Within r2SCAN+rVV10, ZrSnO4 (P2/c) is found to have an incompressibility of 179 GPa.
GaMnCuS3 (#122) was studied in HSE06, where its theoretical smallest direct band-gap energy Eg,dir equals 2.57 eV.